First-principles data

Ga4SnSb2Se in I-42m, F on Se's site, in the growth that favours it most
functional: r2SCAN+rVV10 with HSE06 band edges
remark: further charges may be stable
formation energy with Fermi level in mid gap: 1.60 eV

BaZn3V2O8(OH)2 in R-3m, O vacancy (Vac_O), 18h position, fractional coordinates 0.16, 0.84, 0.56, optimal growth conditions for forming this defect
functional: r2SCAN with HSE06 band edges
remark: further charges may be stable; By its imaginary polar vibration the perfect crystal would distort at 0 K, and these numbers are for the undistorted form
formation energy with Fermi level in mid gap: 1.42 eV

strontium indium phosphide (Sr3In2P4) in Pnnm, P interstitial (P_i), defect formation energy minimized over growth conditions
functional: r2SCAN+rVV10 with HSE06 band edges
formation energy with Fermi level in mid gap: 1.55 eV

indium aluminum antimonide (InAl4Sb5) in Imm2, C-for-Sb substitution (CSb), 4d site at (0, 0.3, 0.25), at the chemical potential limit giving the lowest defect formation energy
functional: r2SCAN+rVV10 with HSE06 band edges
formation energy with Fermi level in mid gap: 1.44 eV